- Cs3Nb2AsSe11 (Cc): r2SCAN+rVV10 distance to the next valence band 0.02 eV
- MgIrPdGa (F-43m, #216): DFT (r2SCAN) plasma frequency 5.93 eV, rms Fermi velocity 7.33 ×10⁵ m/s, resistivity times mean free path 11.5 ×10⁻¹⁶ Ω m²
- RbIBr (I4/mmm, #139): r2SCAN+rVV10 field gradient Vzz (Rb) 1.79 ×10²¹ V/m², field gradient's asymmetry (Rb) 0.00, quadrupole coupling size (Rb) 5.78 MHz, highest NQR line (Rb) 2.89 MHz, field gradient Vzz (I) 116 ×10²¹ V/m², field gradient's asymmetry (I) 0.00
- Li4TiIrO6 (C2, #5): DFT (r2SCAN) energy above hull 27 meV/atom, cohesive energy 5.12 eV/atom, density 5.69 g/cm³, formation energy with spin-orbit coupling -2.197 eV/atom, cohesive energy with spin-orbit coupling 5.06 eV/atom